Q: What does SevenNet-0 (machine-learned potential) give for YCoGa in P-62m?
A: The bulk elastic modulus is 97 GPa.

Task: estimate the PBEsol result for La<sub>2</sub>CoPdC in P4/mmm.
Answer: bulk elastic modulus 105 GPa

Q: What does PET-OMat-S (machine-learned potential) give for Na<sub>2</sub>PdNiO<sub>4</sub> in P2/m?
A: The bulk elastic modulus is 109 GPa.

Q: What does MACE-MPA-0 (machine-learned potential) give for LaSc<sub>3</sub>O<sub>6</sub> in R3?
A: The bulk elastic modulus is 136 GPa.

Task: estimate the r2SCAN result for Fe<sub>5</sub>Co<sub>2</sub>Rh in I4/mmm.
Answer: bulk elastic modulus 205 GPa

Q: What does r2SCAN give for Zr<sub>4</sub>Au<sub>4</sub>AlGa<sub>3</sub> in P-43m?
A: The bulk elastic modulus is 128 GPa.

Q: What does PBEsol give for MgLa<sub>2</sub>Y in C2/m (remark: doubtful: it relaxed to a cell whose proportions differ from the given one's by over 8%)?
A: The bulk elastic modulus is 34 GPa.

Task: estimate the r2SCAN result for BaSrUNiO<sub>6</sub> in F-43m.
Answer: bulk elastic modulus 130 GPa

Q: What does PET-OMat-S (machine-learned potential) give for AlFe6GaSi4 in P6/mmm?
A: The bulk elastic modulus is 173 GPa.

Task: estimate the EAM (force field) result for WPdAu<sub>3</sub> in Cm.
Answer: bulk elastic modulus 162 GPa

Task: estimate the PET-MAD-S 1.6+D3(BJ) (machine-learned potential) result for Cd<sub>3</sub>HgS<sub>2</sub>Te<sub>2</sub> in P3m1.
Answer: bulk elastic modulus 49 GPa

Q: What does PET-OMat-S+D3(BJ) (machine-learned potential) give for Ag<sub>2</sub>ZnBr<sub>4</sub> in P-42m?
A: The bulk elastic modulus is 18 GPa.